Computed values

Zr3Fe8Sn (R3m) was studied in DFT (r2SCAN), where its mean atomic volume equals 15 Å³ per atom.

Within r2SCAN+rVV10, AuLa5Se8 (No. 82) is found to have a mean atomic volume of 26 Å³ per atom.

Within r2SCAN+rVV10, Rb2SnCl2F2 (I4/mmm) is found to have a mean atomic volume of 26 Å³ per atom.

Within DFT (r2SCAN), Ga3Ba2Ge (No. 25) is found to have a mean atomic volume of 28 Å³ per atom.

C11H14N4O7 (No. 2) was studied in r2SCAN+rVV10, where its mean atomic volume equals 9 Å³ per atom.

Zn3Au4Zr (No. 166) was studied in DFT (r2SCAN), where its mean atomic volume equals 17 Å³ per atom.

Within DFT (r2SCAN), Ni4AlSi2 (P21/m) is found to have a mean atomic volume of 11 Å³ per atom.

ScHfRhPt (F-43m) was studied in DFT (r2SCAN), where its mean atomic volume equals 17 Å³ per atom.